HISS run on GaN, nickel in an interstitial position, net spin 2 μB at charge +2 and 1 μB at charge +1 (remark: the carrier changes its orbital on the way; such barriers missed their lab check, and real ones can be far lower) finished: Marcus capture barrier (electron capture at charge +2) = 0.63 eV, classical capture barrier from the configuration-coordinate curves (hole capture at charge +1) = 0.08 eV, Marcus capture barrier (hole capture at charge +1) = 0.07 eV
r2SCAN run on amorphous In-Ga oxide (In:Ga = 2:1), O atom (bonded to 1 In and 2 Ga; 3.33 Å from the defect) at interstitial H (charge -1; as a hydroxyl; nearest metals In at 2.4 Å, In at 2.6 Å, In at 2.7 Å, In at 2.8 Å and Ga at 3.1 Å) (remark: such values missed their lab check; a learned potential made the glass; metals trap two of the electrons, and in HSE06 such forms are almost never as stable as charge +1) finished: quadrupole coupling C_Q of ¹⁷O = 4.92 MHz, field-gradient asymmetry η = 0.19
RPBE ΔSCF on r²SCAN+rVV10 geometries run on O-precovered Ru(0001) (0.25 ML, hcp sites, 2×2), surface Ru atom (bonded to H and 9 Ru; 1.2 Å below the adsorbate-free surface's top heavy atom) beside intact adsorbed NEt3, coverage 0.99 per nm² (remark: its lab check passed, but had no case like this) finished: core-level Ru 3d5/2 binding energy (from the Fermi level, calibrated to one measured line) = 279.56 eV, core-level Ru 3d5/2 binding-energy shift (relative to the substrate's own line) = -0.43 eV
r²SCAN+rVV10 run on pristine (100) surface of TiN, reaction MoO2Cl2 → MoO2Cl* + Cl*, 1.16 nm² cell (remark: not checked against measurements) finished: reaction energy (from the separated reactants to the adsorbed products) = -4.26 eV
r²SCAN+rVV10 run on AlN:As (wurtzite, 8.33% of anion sites substituted), stress-free, Al48N44As4 cell finished: mean Born effective charge of Al (perpendicular to c) = 2.56 e, mean Born effective charge of Al (along c) = 2.76 e, mean Born effective charge of N (perpendicular to c) = -2.66 e, mean Born effective charge of N (along c) = -2.80 e, mean Born effective charge of As (perpendicular to c) = -1.52 e, mean Born effective charge of As (along c) = -2.29 e
RPBE on rescaled r²SCAN geometries run on Ir in Fm-3m, #225, freestanding 0.77 nm thick membrane with (100) surface orientation, made, 4 atomic layers, with 6.7 O atoms/nm² adsorbed in an ordered layer on the top face, 300 K, current along [001] (remark: not checked against measurements) finished: ballistic conductance per width (Fermi level shifted by -0.2 eV) = 15.3 G₀/nm, ballistic conductance per width (Fermi level shifted by -0.1 eV) = 15.0 G₀/nm, ballistic conductance per width (Fermi level shifted by +0.1 eV) = 13.8 G₀/nm, ballistic conductance per width (Fermi level shifted by +0.2 eV) = 13.6 G₀/nm
RPBE//rev-vdW-DF2 run on CoSi2 (1 1 1) surface in Fm-3m, #225, outer planes as cut: Si/Co/Si/Si at depths of 0.0/0.8/1.5/3.1 Å (remark: not checked against measurements) finished: work function = 4.97 eV; vs experimental value: CoSi2 (Fm-3m): work function = 4.55 eV (polycrystal)
r2SCAN run on amorphous InGaZnO4 of low density (5.53 g/cm³), In atom (bonded to 5 O at 2.09 to 2.19 Å), defect-free, quenched sample 3 (remark: such values missed their lab check, which had only other elements; a learned potential made the glass) finished: quadrupole coupling C_Q of ¹¹⁵In = -139 MHz, field-gradient asymmetry η = 0.26
r²SCAN + Kubo-Greenwood on PBEsol geometries run on Zr2Si in amorphous form, melt-quenched, atoms at rest (remark: this method missed its lab check on glasses; a learned potential made the glass) finished: residual resistivity = 192 μΩ cm
harmonic transition-state theory on RPBE//rev-vdW-DF2 run on RhCl* + H* → Rh* + HCl* on Rh(111) (remark: only an estimate, as no saddle converged) finished: log10 of the forward rate constant in s⁻¹ (200 °C, per site at unit coverages) = 0.1, log10 of the forward rate constant in s⁻¹ (300 °C, per site at unit coverages) = 2.8, log10 of the forward rate constant in s⁻¹ (400 °C, per site at unit coverages) = 4.5, log10 of the backward rate constant in s⁻¹ (300 °C, per site at unit coverages) = 13.1
ωB97M-V//ωB97X-D3(BJ) run on gas-phase dissociative electron attachment e⁻ + ZnMe(nBu) → ZnMe + nBu⁻ (remark: not checked against measurements) finished: thermochemical threshold energy at 0 K = 2.97 eV
HISS run on defect complex of Sn_Ga and H near the interface of amorphous Al2O3 on amorphous InGaZnO4, 0.6 Å into the amorphous InGaZnO4 from interface 1 (remark: one site in one model; not checked against measurements) finished: binding energy (positive if bound) relative to a free H atom (Fermi level at the VBM of amorphous InGaZnO4) = 6.08 eV, binding energy (positive if bound) relative to a free H atom (Fermi level at mid-gap of amorphous InGaZnO4) = 4.30 eV
ωB97M-V//ωB97X-D3(BJ) run on the gas-phase dissociative electron attachment e⁻ + Mo(PhEt)(CO)2 → Mo(PhEt)(CO)⁻ + CO, PhEt: ethylbenzene (remark: not checked against measurements) finished: thermochemical threshold energy at 0 K = 1.27 eV
LAK run on N on O's site in a stack of orthorhombic Hf0.5Zr0.5O2 between W(001) electrodes with 6.0 more O per nm², 1.3 Å from the electrode's outer plane at interface 2, at a site bonded to 1 Hf + 2 W, 7.5×10¹³ per cm² (remark: one site in one model) finished: number of Bader electrons that the electrode gains from the defect = -0.23, Bader charge of the N atom = -1.56 e
r2SCAN run on layered hexagonal (held flat) AlN with Zn on 16.7% of the cation sites and Hf on 16.7% of the cation sites, stress-free, one quasi-random Al32Zn8Hf8N48 cell (remark: not checked against measurements) finished: lattice constant a = 3.390 Å, lattice constant c = 4.345 Å
ωB97M-V//ωB97X-D3(BJ) run on gas-phase ion-pair dissociation e⁻ + S(O)H2 → S(O)H⁺ + H⁻ + e⁻ (remark: not checked against measurements) finished: thermochemical threshold energy at 0 K = 11.58 eV